Calculated properties

When RbBeInBr4 (#11) is calculated with r²SCAN+rVV10 shifted to the HSE06 gap, the long-wavelength index of refraction is 1.91, the high-frequency dielectric constant is 3.66, the refractive index n (λ = 589 nm) is 1.97, the static electronic birefringence is 0.025, the optical birefringence at 589 nm is 0.030 and the constringence is 21.

When Zr3O3N2 (Cm) is calculated with r²SCAN shifted to the HSE06 gap, the long-wavelength index of refraction is 2.26, the high-frequency dielectric constant is 5.09, the refractive index n (λ = 589 nm) is 2.33, the static electronic birefringence is 0.166, the optical birefringence at 589 nm is 0.206 and the constringence is 22.